DFT results

We ran DFT-LDA on orthorhombic Pd$_2$InPb$_3$ (#42) and found that its heat of formation is -0.28 eV atom⁻¹.
When monoclinic Ti$_3$Te$_2$Se$_2$ (#6) is calculated with DFT (PBEsol), the heat of formation is -1.04 eV atom⁻¹.
We ran r2SCAN meta-GGA on rhombohedral CaGe$_2$P$_2$ (#166) (remark: doubtful: it includes the strain energy of another functional's geometry) and found that its heat of formation is -0.48 eV atom⁻¹.
We ran r2SCAN+D3(BJ) on monoclinic ZrSnS$_4$ (#8) and found that its heat of formation is -1.16 eV atom⁻¹.
We ran DFT (PBEsol) on VNbO4 (P-421m) and found that its heat of formation is -2.62 eV atom⁻¹.
We ran PET-OMAD-S (machine-learned potential) on cubic ZrPtCuAl (#216) and found that its heat of formation is -0.73 eV atom⁻¹.
We ran HSE06 hybrid DFT on orthorhombic Ta$_3$NbAu$_8$ (#71) and found that its heat of formation is -0.07 eV atom⁻¹.
When triclinic PdSeI$_2$ (#2) is calculated with DFT (PBEsol), the heat of formation is -0.34 eV atom⁻¹.
We ran r2SCAN+D3(BJ) on rhombohedral MgTi$_2$C (#166) (remark: doubtful: it includes the strain energy of another functional's geometry) and found that its heat of formation is -0.58 eV atom⁻¹.
We ran r2SCAN+D4 on monoclinic In$_3$GaSe$_3$S (#6) and found that its heat of formation is -0.68 eV atom⁻¹.
When an ultrathin sheet of trigonal FeNiTe (#164) (1 layer) is calculated with DFT-LDA, the heat of formation is -0.05 eV atom⁻¹.
When hexagonal TaTi$_5$ (#191) is calculated with RPA@r2SCAN, the heat of formation is 0.05 eV atom⁻¹.